When N1 O1 P1 [Cc, No. 9] is calculated with AM05, the K_0 is 54 GPa. In experiments on N1 O1 P1 (cristobalite-type, I-42d), the bulk modulus is 80 GPa (298 K, rough Birch-Murnaghan fit to all P-V data, including above the 12-20 GPa transition, synchrotron X-ray diffraction compression).
We ran HSE06 on As2 La4 Nb1 Te1 [P2/m, No. 10] (remark: doubtful: the run may have ended in a false, metastable or unconverged electronic or spin state) and found that its wavenumber of the lowest-lying optical phonon at the Brillouin zone centre (negative if imaginary) is -88.15 cm-1.
We ran r2SCAN-L on B4 Co2 Ta1 [Immm, No. 71] and found that its E_f is -0.47 eV per atom.
We ran PET-OMAD-S (machine-learned potential) on Ga2AlAs2Bi [P3m1] and found that its K_0 is 53 GPa.